| crystal | symmetry | system | theory | remark | result |
|---|---|---|---|---|---|
| clean W(110) | - | reaction AlCl3 → AlCl2* + Cl*, cell footprint 1.13 nm² | RPBE//r²SCAN+rVV10 | not checked against measurements | reaction energy (from the separated reactants to the adsorbed products, with the surface annealed) -1.58 eV |
| Zn-Ti co-doped wurtzite Al0.67Sc0.33N with 4.17% Zn and 4.17% Ti on the cation sites | - | zero external stress, random alloy modelled by one Al28Sc16Ti2Zn2N48 SQS, no domain walls | GGA-PBEsol | not checked against measurements | piezoelectric constant e33 2.92 C/m²; piezoelectric constant e31 -0.74 C/m²; piezoelectric constant e15 -0.23 C/m²; piezoelectric constant e31,f of a clamped film -3.07 C/m² |
| the gas-phase dissociative ionization e⁻ + OsMe3 → OsMe2 + CH3⁺ + 2 e⁻ | - | - | CCSD(T)//ωB97X-D3(BJ) | not checked against measurements | thermochemical threshold energy at 0 K 12.38 eV |
| the aqueous equilibrium [WOF5]⁻ + HF ⇌ [WF6(OH)]⁻ | - | - | PBE0-D3(BJ)/SMD//B3LYP-D4 with no outer waters | not checked against measurements, and ωB97M-V/SMD's mean absolute error on binding constants is 8.1 log units | log10 of the equilibrium constant at 25 °C -12.3 |
| RuH(PF3)3(ads) → Ru(PF3)3(ads) + H(ads) on the Ru(0001) surface | - | - | optB88-vdW//rev-vdW-DF2 | this method puts whole depositions too far uphill | reaction energy (each species adsorbed separately) -0.15 eV |
| diamond (carbon) | - | oxygen in an interstitial position, q = 0, point group C2 | HSE06 at r²SCAN's lattice | - | mean distance from O to 2 C neighbours (for the defect's O) 1.264 Å |
| gas-phase reaction [Mg(NHtBu)2]2 → 2 Mg(NHtBu)2 | - | - | a collision-limit estimate on PBE0-D3(BJ) | not checked against measurements | log10 of an upper bound on the high-pressure rate constant in s⁻¹ (200 °C) -7.7; log10 of an upper bound on the high-pressure rate constant in s⁻¹ (300 °C) -2.6; log10 of an upper bound on the high-pressure rate constant in s⁻¹ (400 °C) 1.0 |
| Ru(0001) surface covered by disordered RuO2 with 3.8 OH/nm² (Ru native-oxide model) | - | full inhibitor layer of (dimethylamino)trimethylsilane (bound by SiMe3(NMe2) + H* → SiC3H9* + C2H7N), 1.57 nm² supercell, coverage of 2.5 molecules/nm² | r²SCAN+rVV10 | this method missed its lab check on layers' densities and losses; one patch of a glass that a learned potential made | mean reaction energy per molecule -0.93 eV; reaction energy of putting back the most weakly held molecule -0.50 eV |
| SiH2Me2 adsorbed on bare Cu(111) | - | molecularly adsorbed at 1.14 per nm² | r²SCAN+rVV10 | - | shortest bond from adsorbate Si to surface Cu 2.39 Å; shortest bond from adsorbate H to surface Cu 1.60 Å; largest change in Si-H bond length on adsorption 0.205 Å |
| amorphous oxide of Ga and Zn in the atomic ratio 5:1 | - | Ga atom (neighbours O at 1.84, 1.85, 1.87 and 1.87 Å; nearest metal Zn at 2.80 Å; 5.1 Å from the defect) at an O vacancy (charge +1; the missing O was bonded to 3 Ga; nearest metals Ga at 2.0 Å, Ga at 2.4 Å, Ga at 2.5 Å, Ga at 3.1 Å and Zn at 3.5 Å) | HSE06 on r²SCAN geometries | a learned potential made the glass; this form is never the stable one in HSE06 | net s spin on the atom (in its PAW sphere) 0.005 electrons; net p spin on the atom (in its PAW sphere) 0.004 electrons; net d spin on the atom (in its PAW sphere) 0.001 electrons |
| 180-degree domain wall lying in (010) in ferroelectric Pca21 Hf0.5Zr0.5O2 | - | with the tetragonal pattern kept and the polar layers shifted by half a cell, cations ordered in planes that alternate along b | r²SCAN+rVV10 | not checked against measurements; the cell's two walls differ | wall energy 344.2 mJ/m²; barrier for the whole wall to move one step (with oxygen staying in its cation tetrahedron) 74.5 mJ/m²; field that removes the barrier for the whole wall to move at 0 K (with oxygen staying in its cation tetrahedron) 3.6 MV/cm |
| the aqueous reaction HF + Zr(OH)3(OSi(OH)3) → Si(OH)4 + ZrF(OH)3 | - | undissociated molecules at 1 mol/L in pure water, no explicit solvent | ωB97M-V/C-PCM//B3LYP-D4 | checked against only a few measurements | Gibbs energy of reaction at 25 °C -37.5 kJ/mol |
| Σ59 (553)[1-10] symmetric tilt grain boundary in fcc Au | - | - | r2SCAN meta-GGA | this method missed its lab check | grain boundary energy 0.349 J/m²; excess volume per area 0.35 Å |
| gaseous GeCl3(NHtBu) | - | name: (tert-butylamino)trichlorogermane | ωB97M-V without VV10//ωB97X-D3(BJ) | not checked against measurements | mean static electronic polarizability 19.0 Å³ |
| Ni3Si (trinickel silicide) | Pm-3m | F at a vacancy trap on the Ni sublattice, F with 1 Si and 2 Ni neighbors, incl. vacancy formation, μ_F from HF with H2 released, μ_Ni from pure Ni | r²SCAN+rVV10 on rescaled r²SCAN geometries | not checked against measurements | solution energy (without zero-point energy) 3.87 eV; solution energy (with zero-point energy from r2SCAN) 3.81 eV |
| underdense amorphous InGaZnO4 of density 5.53 g/cm³ | - | H atom (neighbours In at 1.93 Å (which has 5 O), In at 2.04 Å (5 O); nearest O at 2.60 and 2.78 Å) at interstitial H (charge -1; as H on metal; nearest metals In at 1.9 Å, In at 2.0 Å, In at 3.6 Å, In at 3.7 Å and In at 3.7 Å) | HSE06 on r²SCAN geometries | such values missed their lab check, which had only other elements; a learned potential made the glass; usually not the lowest form at this charge; the sign means little, as η is near 1 | quadrupole coupling C_Q of ²H -0.030 MHz; field-gradient asymmetry η 0.99 |
| β-Ga2O3 | C2/m | interstitial C, net spin 0 μB at charge +2 and 1 μB at charge +1 | r2SCAN meta-GGA | one charge is never the lowest (negative U); the host also self-traps holes; such values missed their lab check | emission width at 0 K (hole capture at charge +1) 0.61 eV |
| substrate-free Hf0.5Zr0.5O2 film 6 cation layers thick, cut parallel to the (101) plane of the tetragonal P42/nmc crystal | - | indexed on a 3.6 × 3.6 × 5.2 Å cell, Hf and Zr in alternate planes, bare, doped with 2 N for O and 1 O vacancy per 45 Å² cell, dopants in the middle layers | LDA on r²SCAN+rVV10 geometries | not checked against measurements; the doped film is only metastable | solution energy (taking up NH3 and giving off H2O) 2.912 eV per N; magnitude of the change on doping in the vacuum-level step 0.44 eV |
| AlN(0001) with every outermost Al atom capped, 75% by NH2 and 25% by NH3 | - | reaction Mo(MeCp)(CO)2(NO) → Mo(MeCp)(CO)(NO)* + CO (Mo(MeCp)(CO)2(NO) = dicarbonyl(methylcyclopentadienyl)(nitrosyl)molybdenum), 1.00 nm² periodic slab, gas held at 10 Pa | transition-state theory on optB88-vdW//r²SCAN+rVV10 | r2SCAN+rVV10 missed its lab check on sticking probabilities; the polar slab has an unscreened field | log10 of the net rate per site in s⁻¹, ignoring competing reactions (150 °C) -11.9; log10 of the net rate per site in s⁻¹, ignoring competing reactions (250 °C) -9.9; log10 of the net rate per site in s⁻¹, ignoring competing reactions (350 °C) -8.4; log10 of the net rate per site in s⁻¹, ignoring competing reactions (450 °C) -7.4 |
| single Al-for-Si substitution 3.8 Å under the mixed Co–Si termination of CoSi2(110) | - | - | rev-vdW-DF2 | - | height of Al above the clean surface's top atoms -3.76 Å; displacement of Al from the lattice site 0.04 Å; distance from Al to the nearest Co 2.38 Å; distance from Al to the nearest Si 2.66 Å; Bader charge of Al 1.97 e; largest displacement of a host atom 0.13 Å |
| surface-chlorinated monoclinic HfO2(-111) (Cl coverage: 9.2 atoms/nm²) | - | reaction Hf(CH3)2* + Cl* + CH4(g) → Hf(CH3)3* + HCl(g) at a top Hf atom (originally bonded to 4 O and 3 Cl), simulation cell with a 1.31 nm² cross-section parallel to the surface | HSE06-D3(BJ)//r²SCAN+rVV10 | not checked against measurements; includes the strain of a crowded layer; may include a rearrangement of the surface | reaction energy of the ligand's uptake 2.39 eV |
| clean Rh(111) | - | reaction SiH2Cl* → SiH2* + Cl* (further dissociation; following SiH2Cl2 → SiH2Cl* + Cl*; the grafted Si is bonded to three Rh of the surface), cell cross-section 0.99 nm² parallel to the surface | rev-vdW-DF2//r²SCAN+rVV10 | not checked against measurements; its electronic state is in doubt; r2SCAN+rVV10's magnetism here may be an artefact | activation barrier (from the start of the path) 0.06 eV; reverse barrier 0.51 eV |
| C + Kr system (two neutral atoms in free space) | - | lowest-lying state found, measured from the free-atom dissociation limit | scalar-relativistic r²SCAN | not checked against measurements | interaction energy (0.4 Å apart) 910.0 eV; interaction energy (0.45 Å apart) 658.6 eV; interaction energy (0.5 Å apart) 488.8 eV; interaction energy (0.6 Å apart) 288.1 eV; interaction energy (0.7 Å apart) 180.5 eV; interaction energy (0.8 Å apart) 114.3 eV |
| the gas-phase dissociative ionization e⁻ + SnFI → SnF + I⁺ + 2 e⁻ | - | - | r²SCAN-D4//ωB97X-D3(BJ) | not checked against measurements | thermochemical threshold energy at 0 K 13.24 eV |
| amorphous Ga-Zn oxide (Ga:Zn = 1:1) | - | Ga atom (bonded to 4 O; 2.71 Å from the defect) at interstitial H (charge +1; as a hydroxyl; nearest metals Ga at 2.2 Å, Zn at 2.4 Å, Zn at 2.5 Å, Zn at 2.6 Å and Ga at 2.7 Å) | HSE06 on r²SCAN geometries | such values missed their lab check; a learned potential made the glass | quadrupole coupling C_Q of ⁷¹Ga 11.7 MHz |
| gas-phase oxidative addition Rh(acac)(cod) + HCl → RhH(acac)(cod)Cl | - | acac: acetylacetonate, cod: 1,5-cyclooctadiene | transition-state theory with Eckart tunneling on ωB97M-V//ωB97X-D3(BJ) | this method missed its lab check on rates; may be far slower at low pressure | log10 of the rate constant in cm³ molecule⁻¹ s⁻¹ (100 °C, high-pressure limit) -22.1; log10 of the rate constant in cm³ molecule⁻¹ s⁻¹ (200 °C, high-pressure limit) -20.2; log10 of the rate constant in cm³ molecule⁻¹ s⁻¹ (300 °C, high-pressure limit) -19.0; log10 of the rate constant in cm³ molecule⁻¹ s⁻¹ (400 °C, high-pressure limit) -18.1 |
| W(NtBu)2(NMe2)2 adsorbed on α-quartz SiO2(0001) with 9.7 geminal silanols per nm² | - | coverage 0.70 per nm², intact | RPBE-D3//r²SCAN+rVV10 | the same calculation in r2SCAN+rVV10 missed its lab check; at best metastable, as a reacted form is lower in r2SCAN+rVV10 | adsorption energy (negative if bound) -0.78 eV |
| amorphous oxide of In and Zn in the atomic ratio 1:3 | - | O atom (bonded to 1 In and 3 Zn; 3.09 Å from the defect) at interstitial H (charge -1; as H on metal; nearest metals Zn at 1.6 Å, Zn at 1.9 Å, In at 2.7 Å, Zn at 2.9 Å and Zn at 2.9 Å) | HSE06 on r²SCAN geometries | such values missed their lab check; a learned potential made the glass; usually not the lowest form at this charge; includes a lasting rearrangement of the glass | quadrupole coupling C_Q of ¹⁷O 1.06 MHz |
| perovskite SrTiO3 with 1 Ga substituting for Ti and 1 H interstitial per 4 formula units | - | min-energy config. found, stress = 0, SG Pm, axes a_pc ≤ b_pc ≤ c_pc | DFT-LDA | not checked against measurements | lattice constant a 3.826 Å; lattice constant b 3.892 Å; lattice constant c 3.893 Å; volume per formula unit 57.97 Å³; mean bond angle at the anions that join octahedra 169.3 degrees; largest deviation of a cell angle from 90° 0.2 degrees |
| w-GaN:Sc with Sc at 16.7% of cation sites | - | (0001) film, biaxial strain ε = -3%, one quasi-random cation arrangement in a Ga40Sc8N48 cell | r2SCAN meta-GGA | not checked against measurements | static permittivity perpendicular to c (at fixed strain) 9.63; static permittivity along c (at fixed strain) 11.00 |
| gas-phase reaction B(NEt2)3 + NH3 → B(NH2)(NEt2)2 + HNEt2 | - | - | ωB97M(2)//PBE0-D3(BJ) | not checked against measurements; the barrier from the reactants' complex may be much higher | activation enthalpy at 298 K (one step, from separated reactants) 123.7 kJ/mol |
| Hf(CH3)2 adsorbate on the Hf/N-terminated HfN(100) facet | - | - | rev-vdW-DF2 | - | net Bader charge on the adsorbate -0.26 e; work function change on adsorption (one adsorbate per 1.03 nm²) -0.06 eV; highest harmonic wavenumber of the adsorbate 3009 cm-1 |